DFT results

| compound | symmetry | case | method | remark | result |
|---|---|---|---|---|---|
| Ni2OSBr2 | Pmm2 | - | rev-vdW-DF2 | - | lattice parameter a 3.300 Å; cell length b 4.270 Å; c lattice constant 7.874 Å; calculated density 4.867 g/cc; avg. NN distance rNN 2.213 Å; d_min(Br–first shell) 2.376 Å |
| SbB2N3 | R32 | in the unit cell of AlB2N3 | rVV10 | - | avg. NN distance rNN 1.562 Å; mean Sb-site bond distance (CN = 3) 1.958 Å |
| Li6PBi | P-6m2 | - | PBE | - | volume 18.0 A^3/atom |
| NaLiBa2As2 | P-62m | -3% equibiaxial strain in (10-10) | PBE | - | c lattice constant 9.198 Å; calculated density 4.391 g/cc; avg. NN distance rNN 3.034 Å; d_min(Na–first shell) 3.030 Å; distance from sodium to the furthest atom in its first coordination sphere 3.809 Å; strain along the (10-10) plane normal 3.280 % |
| MgScS2I | I-4m2 | -1.5% equibiaxial strain in (001) | r2SCAN | - | volume 26.5 A^3/atom |
| AgTa3O8 | Pmmn | - | PBE | - | calculated minimum direct band gap 1.576 eV |
| HfSn3Se8 | Cmmm | under 2 GPa | CHGNet 0.3.0 (machine-learned potential) | doubtful: it relaxed to a cell whose proportions differ from the given one's by over 8% | volume 25.6 A^3/atom |
| HfZrSe4 | P-4m2 | - | PET-MAD-S 1.6+D3(BJ) (machine-learned potential) | - | volume 23.9 A^3/atom |
| SnPt2S2Te3Se | - | sheet | r2SCAN | doubtful | VBM depth below vacuum 5.56 eV |
| CsRbCa2Cl6 | P4/mmm | - | PBEsol | - | electron effective mass 0.40 mₑ |
| NaLiVO2 | Cm | uniaxial [010] strain of -0.75% | PBE | - | volume 12.4 A^3/atom |
| HfZr2MoO8 | Pmm2 | - | revPBE | - | magnetization M 0.17 μ_B/atom |